compound, case, functional, remark, result
a free-standing (-111) film of 6 cation layers cut from monoclinic (P21/c) HfO2, "bare, doped with 2 La for Hf and 1 O vacancy per 44 Å² cell, dopants in the second cation layer", one-shot HSE06 on r²SCAN+rVV10 orbitals and geometries, not checked against measurements, "dopant solution energy (source: hexagonal La2O3, sink: monoclinic HfO2) 0.832 eV per La"
"free-standing Hf0.5Zr0.5O2 slab (parent phase: tetragonal P42/nmc, orientation: (101), cation layers: 6)", "indexed on a 3.6 × 3.6 × 5.2 Å cell, Hf and Zr in alternate planes, bare, doped with 2 La for Hf and 1 O vacancy per 45 Å² cell, dopants in the second cation layer", r²SCAN+rVV10, not checked against measurements; the doped film is only metastable, "dopant solution energy (source: hexagonal La2O3, sink: monoclinic HfO2) -0.381 eV per La; change in vacuum-level offset upon doping (face nearer the dopants minus far face) -1.30 eV"
"free-standing ZrO2 slab (parent phase: tetragonal P42/nmc, orientation: (101), cation layers: 6)", "indexed on a 3.6 × 3.6 × 5.2 Å cell, bare, doped with 1 La for Zr and 1 interstitial H per 45 Å² cell, dopants in the middle layers", r²SCAN on r²SCAN+rVV10 geometries, not checked against measurements, "dopant solution energy (H2O and hexagonal La2O3 consumed, monoclinic ZrO2 formed) 0.254 eV per La; vacuum-level step change abs(ΔE_vac(doped) − ΔE_vac(undoped)) 0.33 eV"